Simulation summary

| compound | space group | case | theory | remark | E_surf [J/m2] | experiment |
|---|---|---|---|---|---|---|
| Au | Fm-3m | (110) surface, 11.4 Å film | EAM (force field) | - | 0.67 | Au (Fm-3m): mean surface energy 1.35 J/m² |
| TaNb | P21/m | (100) surface, 11.2 Å film | vdW-DF-C09 | doubtful: it includes the strain energy of another functional's geometry | 3.09 | - |
| Zn5S2Se2Te(100) surface | Imm2 | t_film = 8.0 Å | GGA-PBE | doubtful: it includes the strain energy of another functional's geometry | 0.38 | - |
| Sn2SSe | Pmn21 | (100) surface, 8.2 Å film | LDA | doubtful: it includes the strain energy of another functional's geometry | 0.49 | - |
| monoclinic ZrO2(100) surface | - | t_film = 15.2 Å | r²SCAN | - | 1.72 | ZrO2 (monoclinic, P21/c): mean surface energy 1.9 J/m² (surface enthalpy, derived from experimental data) |
| Ge5Si2C | P3m1 | (11-20) surface, 5.7 Å film | GGA-PBEsol | - | 0.59 | - |
| Cu3Sn(0001) surface | P63/mmc | t_film = 8.4 Å | r²SCAN | - | 1.02 | - |
| B27-TiB(010) surface | - | t_film = 9.1 Å | r²SCAN | doubtful: it includes the strain energy of another functional's geometry | 3.30 | - |
| CuPt-ordered InAlP2(11-20) surface | R3m | t_film = 6.0 Å | PBE+D3(BJ) | doubtful: it includes the strain energy of another functional's geometry | 0.97 | - |
| Zr2Ti2NbN5 | C2/m | (100) surface, 4.5 Å film | MACE-MPA-0 (machine-learned potential) | - | 2.49 | - |
| stishovite (SiO2) | P42/mnm | (100) face, t_film = 8.5 Å | r2SCAN+D3(BJ) | doubtful: it includes the strain energy of another functional's geometry | 1.65 | SiO2 (amorphous): mean surface energy 0.259 J/m² (296 K, heat of solution) |
| Ge3C(10-10) surface | P63mc | t_film = 6.2 Å | LDA | doubtful: it includes the strain energy of another functional's geometry | 0.89 | - |
| TiCrH(110) surface | Amm2 | t_film = 8.7 Å | GGA-PBE | doubtful: it includes the strain energy of another functional's geometry | 2.27 | - |
| Al2CS(11-20) surface | R3m | t_film = 6.9 Å | MACE-MPA-0 (machine-learned potential) | - | 1.12 | - |
| In2Ga(001) surface | I4/mmm | t_film = 12.6 Å | GGA-PBE | doubtful: it includes the strain energy of another functional's geometry | 0.27 | - |
| Hf2NiCu | Amm2 | (010) surface, 4.8 Å film | CHGNet 0.3.0 (machine-learned potential) | - | 1.45 | - |
| Sc2CN(110) surface | P4/mmm | t_film = 11.5 Å | r²SCAN | - | 1.38 | - |
| LiGaGe(11-20) surface | P63mc | t_film = 4.2 Å | MACE-MPA-0 (machine-learned potential) | - | 0.62 | - |
| Ti2GaAl(110) surface | Pmmm | t_film = 9.3 Å | GGA-PBE | - | 1.62 | - |
| Al5InN6(010) surface | C2/m | t_film = 13.3 Å | LDA | doubtful: it includes the strain energy of another functional's geometry | 3.55 | - |
| WGeSi(110) surface | I4mm | t_film = 13.8 Å | GGA-PBEsol | - | 2.25 | - |
| rock-salt CsI(001) surface | - | t_film = 11.4 Å | SevenNet-0+D3(BJ) (machine-learned potential) | - | 0.12 | - |
| rock-salt AlN(110) surface | - | t_film = 8.6 Å | PBE+D3(BJ) | doubtful: it includes the strain energy of another functional's geometry | 3.78 | - |
| α-CaH2(010) surface | - | t_film = 3.5 Å | GGA-PBEsol | - | 0.66 | - |